DFT results

Nb3SI4Cl3 (space group P3m1)
functional: HSE06 with spin-orbit coupling
Eg,dir − Eg (HSE06+SOC): 0.08 eV
HSE06 energy gap without minus with spin-orbit interaction: 0.17 eV

Ag₃NO₃Se (space group R3c), hydrogen interstitial (Hᵢ)
functional: the study of a defect (r2SCAN, against HSE06's band edges)
ΔEf of the defect at midgap under optimal growth conditions for its formation: 0.85 eV

As₄Ba₃Si₂(001) (space group C2/c)
functional: r²SCAN
r2SCAN molecular adsorption energy of H₂: -0.07 eV

Al₁₂O₂₄Se₂Sr₇Zn(11-20) (space group R3m)
functional: r²SCAN
E_surf: 1.22 J m-2

La3Ag4Si4 (space group Immm)
functional: r²SCAN
incompressibility: 87 GPa

Ba₃Ge₅(221) (space group Cmcm)
functional: LDA
WF: 2.64 eV

HfTi3N2 (space group Amm2)
functional: r²SCAN
total magnetic moment per atom: 0.00 Bohr magnetons per atom

BaTe2 (space group I4/mcm), start: r²SCAN, carriers: electrons
functional: G₀W₀@r2SCAN
G0W0 electron effective mass along the lightest direction: 0.36 m_e
me* (G0W0, heaviest direction): 1.84 m_e
assured G0W0 electron DOS effective mass: 1.82 m_e
electron Fermi-surface complexity factor from one-shot GW: 7.3
assured electron complexity factor (G0W0): 7.3

Cr₂Te₄V (space group C2/m)
functional: r²SCAN
max. atomic moment: 3.32 μ_B
magnetization: 0.60 T
Fermi-level spin polarization magnitude: 98 %
E(lowest non-FM order) − E(FM): 14 meV per magnetic atom

Ca₂In(201) (space group Pnma)
functional: r²SCAN
E_surf: 0.69 J m-2

Zr5Sn3B (space group P63/mcm), (10-10) surface
functional: r²SCAN
E_surf: 1.41 J m-2

Ba6Bi3O2 (space group I4/mmm)
functional: r2SCAN+rVV10
shear modulus G: 14 GPa
E-modulus: 37 GPa

CdInAsS (space group R3m)
functional: HSE06
theoretical electronic band gap: 0.91 eV

Cu₃Se₂TaTe₂(110) (space group Cmm2)
functional: r2SCAN+rVV10
ionization energy: 4.60 eV

Co₃Ga₂Ta (space group P-3m1)
functional: r²SCAN
mass per unit volume: 11.00 g/cm³
energy above the lowest-energy combination of other phases: 34 meV atom⁻¹
cohesive energy per atom: 4.91 eV atom⁻¹
Fermi-level density of states: 0.22 per eV per atom

Ba₃Pd₂Zn₃ (space group Cmcm)
functional: PBEsol
E_f: -0.40 eV atom⁻¹

CaP₂Si (space group P4₁2₁2)
functional: HISS
theoretical Eg (HISS): 2.06 eV
theoretical HISS minimum direct gap minus fundamental gap: 0.00 eV

La₄O₈Pd(110) (space group Cmmm)
functional: r2SCAN+U+rVV10
E_surf: 0.96 J m-2

BGa₇Nb₈O₃₂ (space group Cm)
functional: r2SCANh
theoretical electronic band gap: 4.52 eV

F₇NbOSe(010) (space group Pnma)
functional: r2SCAN+rVV10
E_surf: 0.17 J m-2

dysprosia (Dy₂O₃) (space group P-3m1), (01-12)-oriented surface
functional: r²SCAN
E_surf: 1.23 J m-2

N₄ScZr₅ (space group C2/m), anion: N
functional: r²SCAN
energy change on hydrolysis to give NH₃: -3.12 eV per H₂O

AlV₄W₃ (space group Pmmm)
functional: r²SCAN
V/N: 14.4 Å3/atom

Fe₃Pd₂(103) (space group I4/mmm)
functional: r²SCAN
WF: 4.44 eV

NbSSe (space group Pnma)
functional: r2SCAN+D4
mass per unit volume: 5.28 g/cm³
energy above the lowest-energy combination of other phases: 9 meV atom⁻¹
Fermi-level density of states: 0.42 per eV per atom

CCaFe (space group P4/nmm)
functional: r2SCAN+rVV10
mass per unit volume: 3.73 g/cm³
energy above the lowest-energy combination of other phases: 167 meV atom⁻¹
cohesive energy per atom: 4.95 eV atom⁻¹
Fermi-level density of states: 0.36 per eV per atom

Ag₄K₃Te₄ (space group Pbam)
functional: r2SCAN+rVV10
incompressibility: 24 GPa

Lu2Mn2O7 (space group Fd-3m)
functional: HSE06
theoretical smallest direct band-gap energy Eg,dir: 2.80 eV

GeSiTe3 (space group P21/c)
functional: r²SCAN
E_f: -0.03 eV atom⁻¹

Ba2O(SeO4) (space group P21/c)
functional: r²SCAN
mass per unit volume: 4.79 g/cm³
energy above the lowest-energy combination of other phases: 1 meV atom⁻¹
cohesive energy per atom: 4.70 eV atom⁻¹

In5SnSb3Te (space group C2221)
functional: r2SCAN+rVV10
incompressibility: 43 GPa

Nd₅Se₄(10-110) (space group R-3m)
functional: RPBE
H adsorption energy (RPBE): -0.64 eV
S adsorption energy (RPBE): -4.21 eV
RPBE adsorption energy difference E_ads(H) − E_ads(S): 3.57 eV